DFT results

Formula	Symmetry	Functional	Direct optical absorption onset E$_{onset}$ at 1 μm⁻¹ [eV]	Calculated onset energy in excess of the band gap E$_g$ [eV]	Direct optical absorption onset E$_{onset}$ at 10 μm⁻¹ [eV]	Optical absorption coefficient for vertical transitions at a wavelength of 589 nm [per μm]	Ideal PCE at 0.5 μm absorber thickness (direct transitions only) [%]
MnBr2	P-3m1	r²SCAN+U+rVV10 shifted to the HSE06 gap	4.90	0.79	5.49	0.00	0.0